Calculated properties

compound, space group, system, theory, result, experimental value
HgO48Re12Sr6, "P422, #89", "gap: HSE06, wavelength: 420, thickness: 500", r2SCAN with independent particles and HSE06's gap, spread of the absorption onset energy E_onset between polarisations 0.05 eV; α(420 nm) 0.00 per μm; photovoltaic efficiency limit for an absorber thickness of 500 nm 0.3 %; ε_∞ (IPA) 3.32; Abbe's number 24.0, -
alpha-Al2O3, "R-3c, #167", -, "an independent-particle absorption spectrum (r2SCAN, shifted to HSE06's gap)", spread of the absorption onset energy E_onset between polarisations 0.04 eV; α(589 nm) 0.00 per μm; Δn at 589 nm 0.010; calculated absorption onset relative to the band gap 0.03 eV, "size of the birefringence 0.008 (corundum, single crystal, visible)"
Cl2NaSSb, "Cmcm, #63", "gap: HSE06, wavelength: 589, thickness: 500", r2SCAN with independent particles and HSE06's gap, spread of the absorption onset energy E_onset between polarisations 0.40 eV; α(589 nm) 0.00 per μm; photovoltaic efficiency limit for an absorber thickness of 500 nm 2.4 %; ε_∞ (IPA) 3.67; Abbe's number 15.1, -
RbKWO4, C2/m, "gap: HSE06, wavelength: 589, thickness: 500", r2SCAN with independent particles and HSE06's gap, spread of the absorption onset energy E_onset between polarisations 0.16 eV; α(589 nm) 0.00 per μm; ε_∞ (IPA) 2.90; Abbe's number 43.1, -
O3Rb2Zn2, "Pbam, #55", "gap: HSE06, wavelength: 589, thickness: 500", r2SCAN with independent particles and HSE06's gap, spread of the absorption onset energy E_onset between polarisations 1.12 eV; α(589 nm) 0.00 per μm; photovoltaic efficiency limit for an absorber thickness of 500 nm 7.9 %; ε_∞ (IPA) 3.16, -
BeFHO, "Pna2_1, #33", "gap: G0W0, wavelength: 157, thickness: 500", r2SCAN+rVV10 with independent particles and G0W0's gap, spread of the absorption onset energy E_onset between polarisations 0.13 eV; α(157 nm) 0.00 per μm; ε_∞ (IPA) 2.00; Abbe's number 158.6, -
CaCuNaO2, "I4mm, #107", "gap: HSE06, wavelength: 589, thickness: 500", r2SCAN with independent particles and HSE06's gap, spread of the absorption onset energy E_onset between polarisations 0.19 eV; α(589 nm) 0.00 per μm; photovoltaic efficiency limit for an absorber thickness of 500 nm 0.2 %; ε_∞ (IPA) 3.93; Abbe's number 14.8, -
Nb2O5, "I4_1/amd, #141", "gap: G0W0, wavelength: 589, thickness: 500", r2SCAN with independent particles and G0W0's gap, spread of the absorption onset energy E_onset between polarisations 0.50 eV; α(589 nm) 0.00 per μm; photovoltaic efficiency limit for an absorber thickness of 500 nm 0.0 %; ε_∞ (IPA) 5.07; Abbe's number 17.3, -
AgMoNbO6, "P-42_1m, #113", "gap: HSE06, wavelength: 589, thickness: 500", r2SCAN with independent particles and HSE06's gap, spread of the absorption onset energy E_onset between polarisations 0.04 eV; α(589 nm) 0.00 per μm; ε_∞ (IPA) 5.73; Abbe's number 12.9, -
Br2ClCsGe, "Cmcm, #63", "gap: G0W0, wavelength: 589, thickness: 500", r2SCAN+rVV10 with independent particles and G0W0's gap, spread of the absorption onset energy E_onset between polarisations 0.66 eV; α(589 nm) 0.00 per μm; ε_∞ (IPA) 4.09; Abbe's number 19.1, -
C2LiSi, "P-3m1, #164", "gap: HSE06, wavelength: 589, thickness: 500", r2SCAN with independent particles and HSE06's gap, spread of the absorption onset energy E_onset between polarisations 1.18 eV; α(589 nm) 0.00 per μm; photovoltaic efficiency limit for an absorber thickness of 500 nm 11.5 %; ε_∞ (IPA) 5.28, -
Na2O4W, "C2/c, #15", "gap: HSE06, wavelength: 278, thickness: 500", r2SCAN+rVV10 with independent particles and HSE06's gap, spread of the absorption onset energy E_onset between polarisations 0.03 eV; α(278 nm) 0.00 per μm; photovoltaic efficiency limit for an absorber thickness of 500 nm 0.0 %; ε_∞ (IPA) 3.61; Abbe's number 30.7, -
CaO6Ta2, "P-31m, #162", "gap: HSE06, wavelength: 589, thickness: 500", r2SCAN with independent particles and HSE06's gap, spread of the absorption onset energy E_onset between polarisations 0.07 eV; α(589 nm) 0.00 per μm; ε_∞ (IPA) 3.91; Abbe's number 36.9, -
orthorhombic As2O5, -, "gap: G0W0, wavelength: 230, thickness: 500", r2SCAN with independent particles and G0W0's gap, spread of the absorption onset energy E_onset between polarisations 0.16 eV; α(230 nm) 0.34 per μm; ε_∞ (IPA) 3.10; Abbe's number 54.4, -
Ag2O4W, "P1, #1", "gap: HSE06, wavelength: 589, thickness: 500", r2SCAN with independent particles and HSE06's gap, spread of the absorption onset energy E_onset between polarisations 0.16 eV; α(589 nm) 0.00 per μm; photovoltaic efficiency limit for an absorber thickness of 500 nm 0.7 %; ε_∞ (IPA) 4.68; Abbe's number 18.2, -
Cl2O5W2, "Cmm2, #35", -, r2SCAN+D4 with independent particles and HSE06's gap, spread of the absorption onset energy E_onset between polarisations 1.16 eV, -
tetragonal zircon BiO4V, "I4_1/amd, #141", "gap: own, wavelength: 589, thickness: 500", r2SCAN with independent particles and r2SCAN's gap, spread of the absorption onset energy E_onset between polarisations 0.14 eV; α(589 nm) 0.00 per μm; photovoltaic efficiency limit for an absorber thickness of 500 nm 6.1 %; ε_∞ (IPA) 5.80; Abbe's number 9.0, -
Li4BaSn4Te7, P-3m1, "gap: HSE06, wavelength: 589, thickness: 30", r2SCAN with independent particles and HSE06's gap, spread of the absorption onset energy E_onset between polarisations 0.03 eV; α(589 nm) 25.62 per μm; photovoltaic efficiency limit for an absorber thickness of 30 nm 14.9 %; ε_∞ (IPA) 13.42, -
GeInTe3, "P-31m, #162", -, "an independent-particle absorption spectrum (r2SCAN+rVV10, shifted to G0W0's gap)", spread of the absorption onset energy E_onset between polarisations 0.11 eV; photovoltaic efficiency limit for an absorber thickness of 500 nm 20.1 %; α(1064 nm) 0.00 per μm; Δn at 1064 nm 0.387; refractive index at 1064 nm 3.61; calculated absorption onset relative to the band gap 0.49 eV, -
zircon-type LuO4V, -, -, "an independent-particle absorption spectrum (r2SCAN, shifted to HSE06's gap)", spread of the absorption onset energy E_onset between polarisations 0.05 eV; α(589 nm) 0.00 per μm; Δn at 589 nm 0.175; calculated absorption onset relative to the band gap 0.27 eV, -
GeHfTe4, "Pmn2_1, #31", "gap: own, wavelength: 589, thickness: 500", r2SCAN with independent particles and r2SCAN's gap, spread of the absorption onset energy E_onset between polarisations 0.30 eV; α(589 nm) 25.09 per μm; photovoltaic efficiency limit for an absorber thickness of 500 nm 24.4 %; ε_∞ (IPA) 11.96, -
alpha-N2SZr2, -, "gap: own, wavelength: 589, thickness: 500", r2SCAN with independent particles and r2SCAN's gap, spread of the absorption onset energy E_onset between polarisations 0.53 eV; α(589 nm) 0.06 per μm; photovoltaic efficiency limit for an absorber thickness of 500 nm 4.8 %; ε_∞ (IPA) 8.72, -
AlLiMg4P4, "C2/m, #12", "gap: HSE06, wavelength: 589, thickness: 500", r2SCAN with independent particles and HSE06's gap, spread of the absorption onset energy E_onset between polarisations 0.16 eV; α(589 nm) 0.53 per μm; photovoltaic efficiency limit for an absorber thickness of 500 nm 12.3 %; ε_∞ (IPA) 8.19, -
Cd3Ti4S8Cl6, P-3, -, r2SCAN+D4 with independent particles and HSE06's gap, spread of the absorption onset energy E_onset between polarisations 1.22 eV, -
F6Hg3Sn, "Pa-3, #205", -, r2SCAN with independent particles and HSE06's gap, spread of the absorption onset energy E_onset between polarisations 0.00 eV; α(589 nm) 0.00 per μm, -
Br9Cs3Sn2, "P3m1, #156", "gap: HSE06, wavelength: 589, thickness: 50", r2SCAN with independent particles and HSE06's gap, spread of the absorption onset energy E_onset between polarisations 0.01 eV; α(589 nm) 14.72 per μm; photovoltaic efficiency limit for an absorber thickness of 50 nm 16.3 %; ε_∞ (IPA) 4.47, -